DFT results

Task: estimate the MS-PBEl result for a (110)-oriented surface of CoIrZnZr [F-43m, cubic] (4.3 Å film).
Answer: vacuum work function 3.8 eV

Task: estimate the HISS result for a (110)-oriented surface of HfMn2Nb [Fm-3m, cubic] (8.7 Å film) (remark: doubtful).
Answer: vacuum work function 4.3 eV

Task: estimate the r2SCAN+D3(BJ) result for a (10-10)-oriented surface of Ag2CaGa [R-3m, rhombohedral] (6.5 Å film).
Answer: vacuum work function 3.2 eV

Task: estimate the PBEsol result for the (11-20) surface of Ba2PdCuP2 [P-6m2] (4.2 Å film).
Answer: vacuum work function 2.9 eV

Task: estimate the PBEsol result for a (001)-oriented surface of In6Pd4Sr [I-42m, tetragonal] (10.0 Å film).
Answer: vacuum work function 4.2 eV

Q: What does HISS give for a (100)-oriented surface of AgAl2Zr2 [P4/mbm, tetragonal] (16.6 Å film)?
A: The vacuum work function is 3.9 eV.

Task: estimate the r2SCAN result for the (010) surface of Ti6RuCu5 [Cmm2] (6.5 Å film).
Answer: vacuum work function 4.2 eV

Q: What does r2SCAN give for a (11-20)-oriented surface of C2Ta3 [R-3m, rhombohedral] (10.9 Å film)?
A: The vacuum work function is 3.6 eV.

Task: estimate the vdW-DF3-opt2 result for a (10-10)-oriented surface of Al3NiY3Zn2 [P-62m, hexagonal] (18.0 Å film).
Answer: vacuum work function 3.3 eV

Task: estimate the r2SCAN result for the (110) surface of WNi2 [Immm] (4.2 Å film).
Answer: vacuum work function 4.9 eV

Q: What does r2SCAN give for a (101)-oriented surface of Cr8Mo [I4/mmm, tetragonal] (5.4 Å film)?
A: The vacuum work function is 4.1 eV.

Task: estimate the v2-sregTM result for a film, in (001) orientation, of Al2CaGa (about 11 Å thick (on the ordered crystal's own axes), with Sn for the outermost Al).
Answer: vacuum work function 4.2 eV

Task: estimate the r2SCAN+SOC result for a (10-11)-oriented surface of Ag5Cu4 [P-3m1, trigonal] (9.5 Å film).
Answer: vacuum work function 4.3 eV

Task: estimate the r2SCAN result for the (010) surface of Sr2Pd2Zn3 [C2/m] (10.3 Å film).
Answer: vacuum work function 3.1 eV

Q: What does vdW-DF2 give for a (110)-oriented surface of CGeTi3 [Cmcm, orthorhombic] (6.0 Å film)?
A: The vacuum work function is 3.9 eV.

Task: estimate the HSEsol result for a (101)-oriented surface of GaRuSr [P4/nmm, tetragonal] (7.5 Å film).
Answer: vacuum work function 3.6 eV

Task: estimate the r2SCAN result for a (100)-oriented surface of AuPd [Pmma, orthorhombic] (4.7 Å film).
Answer: vacuum work function 5.4 eV

Task: estimate the PBEsol result for a (010)-oriented surface of NbSiZr [Pnma, orthorhombic] (5.4 Å film).
Answer: vacuum work function 3.7 eV

Task: estimate the r2SCAN result for a (11-20)-oriented surface of AuBa4Rh2Zn [P-6m2, hexagonal] (6.8 Å film).
Answer: vacuum work function 2.5 eV

Task: estimate the r2SCAN result for a (110) film of Y2ZnIn (about 8 Å thick, with Ga for the outermost In).
Answer: vacuum work function 3.6 eV

Q: What does r2SCAN+rVV10 give for a (11-20)-oriented surface of As2B4PSb [R3m, rhombohedral] (5.1 Å film)?
A: The vacuum work function is 5.5 eV.

Q: What does SCAN+rVV10 give for a (101)-oriented surface of AlY8 [I4/mmm, tetragonal] (8.7 Å film)?
A: The vacuum work function is 3.1 eV.

Q: What does r2SCAN give for a film, in (100) orientation, of As2Au4Ba (about 12 Å thick (on the ordered crystal's own axes), with Cu for the outermost Au)?
A: The vacuum work function is 4.6 eV.

Task: estimate the PBEsol result for a (110)-oriented surface of CoFeGaTi [F-43m, cubic] (6.1 Å film).
Answer: vacuum work function 4.7 eV